Computed values

Task: estimate the r2SCAN result for Y₄Sb₃Se (Cmmm).
Answer: compression modulus 67 GPa